Computed values

According to PBEsol, Sn (space group P6$_3$/mmc) has an elastic constant C44 of 19.12 GPa, a Poisson's ratio (Hill average) of 0.276, a Vickers hardness (empirical estimate) of 3.359 GPa, a longitudinal speed of sound in a polycrystal of 3.566 km/s, a transverse speed of sound in a polycrystal of 1.983 km/s and an elastic Debye temperature of 201.3 K. In experiments on Sn (I41/amd), the Vickers hardness is 0.05 GPa and the transverse speed of sound is 1.67 km/s (293 K, isotropic solid). In experiments on Sn (phase not stated), the longitudinal speed of sound is 3.32 km/s (bulk (plate) velocity). In experiments on Sn (tetragonal, I41/amd), the Poisson's ratio is 0.33 (298 K) and the Debye temperature is 195 K (approximate). At the r2SCAN level, AlIn$_2$Sb$_3$ (space group Imm2) shows a transverse speed of sound in a polycrystal of 2.220 km/s and an elastic Debye temperature of 229.0 K. According to SevenNet-l3i5 (machine-learned potential), V2Ag4GaSi (space group R-3m) has a formation energy of 0.2 eV/atom. According to PBE, a two-dimensional crystal of C$_5$Sn$_3$ has a mean distance to the nearest neighbour of 1.718 Å, a height between the outermost atoms of 3.817 Å, a lattice constant a of 3.414 Å, a lattice constant b of 5.984 Å and a mean distance from the Sn site to its first shell of neighbours of 2.195 Å. At the PET-MAD-S 1.6 (machine-learned potential) level, L12 Al$_3$Ti shows a lowest optical phonon at the zone centre (negative if imaginary) of 277.7 cm⁻¹. According to PBEsol, AlO$_4$Ta (space group Cm) (Cm order with 50% unlike pairs) has an energy relative to the Cmc21 order of -30.24 meV/atom. According to PBEsol, CrMoO$_6$ (space group P4/mmm) (on the lattice of WMoO6) has a density of states within about 0.2 eV of the Fermi level of 0.465 states/eV per atom, a spin polarisation near the Fermi level of -40.55 % and a largest spin moment on one atom of 0.244 μB. At the PBEsol level, ordered Ba$_{0.5}$Sr$_{0.5}$HfO$_3$ (space group P4/mmm) shows a lattice constant a of 4.121 Å, a lattice constant c of 8.241 Å, a density of 8.044 g/cm³, a mean distance to the nearest neighbour of 2.223 Å, a shortest distance from Ba to its first shell of neighbours of 2.914 Å and a longest distance from Ba to its first shell of neighbours of 2.947 Å. According to PBE+D3(BJ), CuF (space group P63mc) has a volume of 11 Å³/atom. According to PET-MAD-S 1.6 (machine-learned potential), WTa3O8 (space group Pmmm) (-0.8% uniaxial strain along [100]) has a volume of 11 Å³/atom. According to PET-OMat-S (machine-learned potential), FePtSi4 (space group R-3m) (remark: without LO-TO splitting) has a highest zone-center phonon of 369 cm-1. According to optB88-vdW, W3Re (space group Pm-3n) has a density of states within about 0.2 eV of the Fermi level of 0.860 states/eV per atom. According to r2SCAN, Co$_5$O$_8$ (space group F$\bar{4}$3m) (remark: doubtful: it includes the strain energy of another functional's geometry) has a formation energy of -1.2 eV/atom. According to PET-OMAD-S (machine-learned potential), O$_6$PbSrTi$_2$ (space group I$\bar{4}$2m) (+4.5% biaxial strain in the (001) plane) has a volume of 13 Å³/atom. At the PBE+D3(BJ) level, 3C-CSi shows a density of 3.238 g/cm³, a mean distance to the nearest neighbour of 1.883 Å, a lattice constant a of 4.349 Å and a shortest distance from Si to another atom of 1.883 Å. Measurements on it find a density of 3.21 g/cm³ (β (3C), 293 K) and a = 4.35 Å (fcc). At the PBEsol level, CoCu$_3$ (space group Cmmm) (-1.5% biaxial strain in the (001) plane) shows a volume of 11 Å³/atom.